| compound | space group | case | functional | remark | result |
|---|---|---|---|---|---|
| pristine Mo(110) | - | reaction HCOOH → CHO2* + H* (by C-H scission), 1.12 nm² supercell | RPBE//r²SCAN+rVV10 | r2SCAN+rVV10 missed its lab check on barriers | activation barrier from the adsorbed state 0.29 eV; TS energy relative to separated reactants -0.37 eV |
| RuAl | Pm-3m | Ni on Al's site | r²SCAN | - | point-defect relaxation volume from a 216-site supercell calculation -2.5 Å^3; shortest defect–Ru distance 2.55 Å; Bader charge of the Ni defect atom 0.06 e |
| gallium(III) nitride | - | substitutional Rh impurity at the Ga site (Rh(Ga)), N↑ − N↓ equivalent to 1 μB at q = +1 and 2 μB at q = 0 | HSE06 | such values missed their lab check | luminescence band width at 0 K for capture of an electron by the defect with charge +1 0.44 eV; emission bandwidth at 0 K for hole capture by a center of charge 0 0.41 eV |
| boron nitride | F-43m | Cl hopping between interstitial positions, path: the lowest for long-range travel, charge +1 | PBEsol | not checked against measurements | minimum eigenvalue of ΔPij = Pij(saddle) − ⟨Pij(ground state)⟩, averaged over orientations, P being the elastic dipole tensor (positive for expansion) -21.6 eV; intermediate principal value of the saddle-point elastic dipole tensor relative to the orientation-averaged ground state (positive = expansive) -8.1 eV; maximum eigenvalue of the elastic dipole difference P_saddle − ⟨Pgs⟩, with ⟨ ⟩ the average over orientations (positive = expansive) 20.8 eV |
| Si(100)-(2×1):Br with one Br on each dimer atom | - | etch step (*Si)2SiBr2 + HBr(g) → (*Si)SiBr3 + *SiH (HBr breaking the Si-Si back bond; once the site has reacted with 1 HBr), 1.18 nm² surface cell | r²SCAN+rVV10 | not checked against measurements; includes the strain of a crowded layer | pre-reaction adsorption energy, negative for a bound state -0.24 eV; reaction energy relative to the separated reactants -0.25 eV |
| gaseous SnHI3 | - | name: hydridotriiodotin | ωB97M-V//ωB97X-D3(BJ) | - | I 5p contribution to the orbital occupied by the extra electron at the optimized anion geometry 53 %; Sn 5s contribution to the orbital occupied by the extra electron at the optimized anion geometry 26 %; Sn 5p contribution to the orbital occupied by the extra electron at the optimized anion geometry 15 %; excess-electron orbital RMS radius (optimised anion) 2.8 Å |
| COOH adsorbed on Si-terminated hexagonal MoSi2(10-11) | - | - | rev-vdW-DF2 | the surface itself rearranges | net atoms-in-molecules (AIM) charge of the adsorbate -0.85 e; Δφ on adsorption at 1.07 nm² per adsorbate -0.06 eV; harmonic ν_max of the adsorbate 3512 cm-1 |
| reaction of the adsorbed tetramethylethylenediamine complex Ni(tmeda)Cl2 with adsorbed Al(CH3)2 to yield the adsorbates Ni(tmeda)Cl and Al(CH3)2Cl on NiAl(110) terminated by aluminum and nickel | - | tmeda: tetramethylethylenediamine | harmonic transition-state theory on RPBE//rev-vdW-DF2 | only an estimate, as no saddle converged; further bonds break past the saddle | log10 of the site-normalized forward rate constant in s⁻¹ at unit coverages, 200 °C 7.4; log10 of the site-normalized forward rate constant in s⁻¹ at unit coverages, 300 °C 8.1; log10 of the site-normalized forward rate constant in s⁻¹ at unit coverages, 400 °C 8.5; log10 of the backward rate constant in site⁻¹ s⁻¹ at 300 °C and unit coverages 2.4 |
| Ru(cyclo[CCHCHCHCHCH])(chd) adsorbed on Ru(0001) precovered with 1.3 C6H6 per nm² | - | 1.59 nm² cell, chd: 1,3-cyclohexadiene | rev-vdW-DF2 | - | net atoms-in-molecules (AIM) charge of the adsorbate -0.59 e; Δφ on adsorption -0.37 eV; harmonic ν_max of the adsorbate 3078 cm-1 |
| hydrogenated amorphous silicon nitride (a-SiN:H, 20 at.% H, Si44N62H26 supercell) | - | reaction Si-H + HBr → Si-Br + H2 of one molecule with one Si-H bond, at one 1.48 Å bond picked for a low transition state, with the attacked Si bonded to H at 1.48, N at 1.72, N at 1.73 and N at 1.75 Å, and the leaving H to 1 Si, at the transition state | r²SCAN+rVV10 | the glass is a bond-switching model | ν_imag (rest of the glass frozen) 77 cm-1; d(Si–H) between the attacked and leaving atoms 2.62 Å; distance of the molecule's bromine atom from the attacked silicon atom 3.61 Å; r(Br_mol···H_transferred) 2.59 Å; internuclear distance r between the leaving and transferred H atoms 0.76 Å |
| interstitial hydrogen in amorphous gallium zinc oxide (Ga:Zn = 1:1) | - | mean of the values at the individual sites | HSE06 (relaxed in HSE06) + transition-state theory with r²SCAN prefactors | a learned potential made the glass; not checked against measurements; in r2SCAN it would probably ionise first at some sites | log10 of the jump rate in Hz at 100 °C, lowest-barrier H hop between metal neighbours, charge state -1 2.5; log10 of the jump rate in Hz at 250 °C, lowest-barrier H hop between metal neighbours, charge state -1 5.5; log10 of the jump rate in Hz at 400 °C, lowest-barrier H hop between metal neighbours, charge state -1 7.2 |
| monoclinic hafnia | - | Ir interstitial (Ir(i)), M_tot = 1 μ_B at q = 0, M_tot = 0 μ_B at q = -1, metastable state at q = -1 | DD-r²SCAN | one charge is never the lowest (negative U); the host also self-traps holes; such barriers missed their lab check, and real ones can be far lower | non-radiative hole-capture barrier by Marcus theory, starting from charge state -1 1.75 eV |
| surface reaction Ta(NH)F4(ads) → Ta(HF)NF3(ads) on N-terminated ε-TaN(10-11) | - | - | rev-vdW-DF2 | this method missed its lab check | energy barrier for the surface reaction from the adsorbed initial state 1.61 eV |
| electron-induced dipolar dissociation of gaseous Pb(OH)2 into Pb(OH)⁺ and OH⁻ | - | - | B2GP-PLYP-D3(BJ)//ωB97X-D3(BJ) | not checked against measurements | 0 K thermochemical threshold energy 8.62 eV |
| single S_Ir defect on a site 2.2 Å under the stepped (211) surface of Ir | - | - | RPBE on rescaled rev-vdW-DF2 geometries | the same calculation in rev-vdW-DF2 missed its lab check on pure metals; metastable, as the impurity lies over 1 eV lower away from the site | energy to replace one iridium atom with sulfur, using gaseous H2S minus H2 as the source and solid iridium as the sink 2.35 eV; segregation energy relative to the equivalent site 4.6 Å below the surface (negative if this site is favored) -0.58 eV |
| the Al vacancy on Al/Ni-terminated D513 Ni2Al3(01-11) | - | ideal cut, lowest-energy termination | r²SCAN | this method missed its lab check on pure metals' adatoms; its lowest form is Ni vacancy plus Ni on Al's site; a lower form of the defect may exist; this ideal face wouldn't be stable in equilibrium | migration barrier parallel to [100] 0.61 eV; ΔEf + ΔEm for diffusive transport along [100], stoichiometric crystal at 300 °C 2.21 eV; energy barrier for migration parallel to [100] from the lowest metastable minimum on the path 0.57 eV; migration energy barrier transverse to [100] 1.50 eV; total activation energy of diffusion (E_form + E_mig), direction perpendicular to [100], stoichiometric crystal at 300 °C 3.10 eV; migration energy perpendicular to [100] referenced to the lowest metastable state on the path 1.46 eV |
| aqueous [Ga(NH2OH)(H2O)5]³⁺ | - | octahedral, singlet, ligand bound by 1 O on N, protonated at amine N; ligand, in any protonation state: hydroxylamine | B3LYP-D4/C-PCM with no outer waters | - | highest vibrational wavenumber in the harmonic approximation 3785 cm-1 |
| amorphous indium-gallium oxide (1:2 In:Ga) | - | O atom (bonded to 2 In and 1 Ga; to 2 In and 2 Ga without the defect; 2.31 Å from the defect) at an O vacancy holding two H (charge +2; as one H on metal and a hydroxyl; the missing O was bonded to 1 In and 2 Ga; nearest metals Ga at 1.8 Å, In at 2.1 Å, Ga at 2.2 Å, In at 3.3 Å and Ga at 3.6 Å) | r²SCAN | such values missed their lab check; a learned potential made the glass; the structure isn't a minimum in HSE06 | ¹⁷O NMR quadrupolar coupling parameter C_Q 5.14 MHz; ηQ 0.23 |
| IGZO | P2/m | substitutional Al impurity at the Ga site complexed with a vacancy on the Zn sublattice (Al(Ga)–V(Zn)), Ga and Zn ordered in rows, charge -1, spin 1/2, about C1 symmetry, nucleus: In with 6 O at 2.10 to 2.26 Å, 4.64 Å from the atom with the most spin | r²SCAN on HSE06 geometries | this charge is never the stable one | CQ(¹¹⁵In) 206 MHz; Voronoi spin population of the atom 0.000 electrons |
| amorphous oxide with a metal composition of In:Ga:Zn = 3:1:2 | - | In atom (bonded to 6 O at 2.14 to 2.45 Å), defect-free, melt-quenched sample 2 | HSE06 on r²SCAN geometries | such values missed their lab check, which had only other elements; a learned potential made the glass | ¹¹⁵In quadrupolar coupling constant C_Q 229 MHz |
| amorphous-phase Ga2O3 | - | Ga atom (bonded to 5 O at 1.88 to 2.05 Å) (the lower in coupling of 2 such), defect-free, melt-quenched sample 3 | LAK on r²SCAN geometries | such values missed their lab check; a learned potential made the glass | ⁷¹Ga quadrupolar coupling constant C_Q -13.6 MHz |
| pentatungsten trisilicide | I4/mcm | Si self-interstitial (Si(i)), lowest-energy non-dumbbell interstitial found, in an open site | RPBE + dilute-defect thermodynamics with r²SCAN vibrations | not checked against measurements | log₁₀ of the thermal-equilibrium defect concentration per lattice site at 400 °C at exact stoichiometry -33.9; log10 ceq (per lattice site) at 400 °C, Si-rich by 0.2 at.% -31.8; log10 ceq (per lattice site) at 400 °C, W-rich by 0.2 at.% -34.7 |
| gas-phase dissociative ionization e⁻ + HfF2(NMe2) → HfF(NMe2) + F⁺ + 2 e⁻ | - | - | CCSD(T)//ωB97X-D3(BJ) | not checked against measurements | 0 K thermochemical threshold energy 23.95 eV |
| a Si vacancy with added 2 H near the interface of SiO2 on Si(001) (model 3) | - | 3.4 Å into the Si from interface 1 | HISS | one site in one model; shallow levels aren't counted; includes a wider rearrangement of the stack | equilibrium charge state at EF = E_VBM of Si 2 e; stable charge state at the Si CBM -1 e |
| amorphous Si3N4 surface with 4.3 NH2 nm⁻² and 4.3 NH nm⁻² | - | BCl3 adsorbed, 1.16 nm² supercell | r²SCAN+rVV10 | includes a surface proton's move; one patch of a glass that a learned potential made; the slab has a lower form | shortest boron–nitrogen distance, from the molecule to the surface 1.46 Å; shortest chlorine–hydrogen distance, from the molecule to the surface 2.21 Å; max. Δd/d0 of the molecule's B-Cl bonds on adsorption 12 %; net molecular charge in the adsorbed state (Bader partitioning) -0.08 e |
| second intermediate in the aqueous cleavage of the W-O bond of WO2(OH)-OWO2OH (a cluster model of WO3) by HF2⁻ with NH4⁺ | - | 3 further explicit waters, etchant at 1 mol/L, its parts already together, a path on which the metal first binds the new group; at this point: with the bond whole and a new group other than water on the metal | ωB97M-V/SMD//B3LYP-D4 | - | Wiberg bond index of the W–O bond to the leaving group 0.69; IAO net charge q(W) of the central atom 2.13 e; net atomic charge of the leaving O from IAO population analysis -0.84 e |
| hydroxylated rutile SnO2(110), with 4.7 terminal OH and 4.7 bridging OH per nm² | - | surface O atom (bonded to Sn, and to Si of the adsorbate; accepting an H bond from O; level with the adsorbate-free surface's top heavy atom) beside the adsorbed product of the step O-H* + SiMe3(NMe2) → O-SiMe3* + HNMe2, adsorption density 0.78 nm⁻² | r²SCAN ΔSCF on r²SCAN+rVV10 geometries | its lab check passed, but had no case like this; the product may have lower forms | O 1s binding energy (referenced to the vacuum level of the adsorbate-free surface, calibrated to one measured line) 535.73 eV; EB(O 1s) − EB(substrate O 1s) -0.27 eV; initial-state part of BE(O 1s) − BE(substrate O 1s) -0.91 eV; screening component of the substrate-referenced oxygen 1s binding-energy shift 0.64 eV |
| hydrogen interstitial (H_i) in the vicinity of the monolayer MoS2/a-HfO2 interface | - | 0.3 Å into the monolayer MoS2 from interface 1, bonded to 1 O at charge +1, bonded to 1 Hf at charge -1 | r²SCAN+rVV10 | one site in one model; shallow levels aren't counted | charge state stable throughout the bandgap of single-layer MoS2 1 e |
| titanium mononitride | Fm-3m | boron trapped by the nitrogen vacancy | r²SCAN | not checked against measurements | log10 of the vacancy-to-host-atom ratio at which half of the boron is trapped at 100 °C -78.3; log10 of the vacancy-to-host-atom ratio at which half of the boron is trapped at 400 °C -43.1; log10 of the vacancy-to-host-atom ratio at which half of the boron is trapped at 800 °C -26.8 |
| SiO2(101) surface (α-cristobalite) bearing 4.9 OH/nm² as single silanols | - | reaction O-Mo(NMe2)3* → O-MoH(NMe2)2* + MeN=CH2 (β-hydride elimination; following O-H* + Mo(NMe2)4 → O-Mo(NMe2)3* + HNMe2; the grafted Mo is bonded to one O of the surface), 1.63 nm² surface cell | r²SCAN+rVV10 | a structure isn't fully relaxed | zero-point energy correction to the reaction energy to the separated products -0.18 eV |
| gaseous SnCl4(NCMe) | - | name: (acetonitrile)tetrachlorotin | binary-encounter-Bethe (BEB) theory on Hartree-Fock orbitals with an ωB97M-V threshold | not checked against measurements | Maxwellian-averaged ionization rate coefficient at an electron temperature of 2 eV 3.3e-16 m³/s; Maxwellian-averaged ionization rate coefficient at an electron temperature of 3 eV 3.4e-15 m³/s; Maxwellian-averaged ionization rate coefficient at an electron temperature of 5 eV 2.5e-14 m³/s; Maxwellian-averaged ionization rate coefficient at an electron temperature of 10 eV 1.4e-13 m³/s |
| clean GaAs(110) | - | etch step Cl2(g) → Cl (on 1 As) + Cl (on 1 Ga) (Cl2 breaking its Cl-Cl bond), 1.35 nm² surface cell | r²SCAN+rVV10 | - | ΔZPE‡ (relative to the start of the reaction path) -0.01 eV; ZPE(TS) − ZPE(separated reactants) 0.00 eV; ΔZPE of reaction (separated reactants → product) 0.03 eV |